DFT results

Task: estimate the HSE06 result for Ag$_{2}$InAsS$_{4}$ (#40) (remark: doubtful: it includes the strain energy of another functional's geometry).
Answer: relative energy vs. I-4 ordering -51.73 meV atom⁻¹

Q: What does r2SCAN give for LiGaSnSe$_{4}$ (#39)?
A: The relative energy vs. I-4 ordering is 47.85 meV atom⁻¹.

Task: estimate the r2SCAN result for Ag$_{2}$GaBSe$_{4}$ (#121) (remark: doubtful: it includes the strain energy of another functional's geometry).
Answer: relative energy vs. I-4 ordering 67.03 meV atom⁻¹

Task: estimate the r2SCAN result for Zn2SnGeP4 (P1).
Answer: relative energy vs. I-4 ordering 1.347 meV atom⁻¹